First-principles data

Sn2Ge2Se3Te [Pm]
functional: r2SCAN+rVV10
lattice parameter along the a axis: 9.298 Å
b-axis length: 4.031 Å
lattice parameter c: 11.40 Å

Au3Cu [Pm-3m], Re substituting for Cu, 1 in 8
functional: r2SCAN meta-GGA
lattice parameter along the a axis: 4.019 Å
mean dopant–neighbour distance over the 12 closest atoms: 2.846 Å
change in average atomic volume: 0.558 %